First-principles data

With PBEsol on HSE06 geometries, we obtain for interstitial H next to interstitial H in MgO (Fm-3m) (charge -1, spin 1/2, about D2h symmetry, nucleus: Mg with 1 H at 2.04 Å and 6 O at 2.04 to 2.19 Å, 2.04 Å from the atom with the most spin, mean of 4 alike) (remark: this charge is never the stable one; the isotropic part lacks core polarization) an isotropic part of the ²⁵Mg hyperfine tensor of -3.53 MHz and a ²⁵Mg axial hyperfine parameter b (A∥ = a + 2b) of -0.79 MHz.
Calculations on Na interstitial at the (111) intrinsic stacking fault in GaP (F4̄3m) (defect charge of +1) with r2SCAN (VASP) yield a Bader charge on Na at the most stable fault site of 0.8 e, a minimum Na–P separation for the most stable site within the fault of 2.642 Å, a Q_Bader(Na), far from the fault of 0.8 e and a shortest Na–Ga bond length far from the fault of 2.561 Å.
With RPBE-D3//r2SCAN+rVV10, we obtain for AlCl3 adsorbed on bare hexagonal La2O3(0001) (coverage 0.83 per nm², intact) (remark: not checked against measurements; counts from the monomer, though the vapour can be largely dimers) an adsorbate binding energy Eb (more negative = stronger binding) of -2.92 eV.
Calculations on wurtzite AlN with Ca on 16.7% of the cation sites and Zr on 16.7% of the cation sites (stress-free, one quasi-random Al32Ca8Zr8N48 cell, single domain) with PBEsol (remark: not checked against measurements) yield a 33 component of the piezoelectric stress tensor e of 1.93 C/m², a 31 component of the piezoelectric stress tensor e of -0.75 C/m², a 15 component of the piezoelectric stress tensor e of -0.34 C/m² and a substrate-clamped piezoelectric coefficient (e31,f) of -1.85 C/m².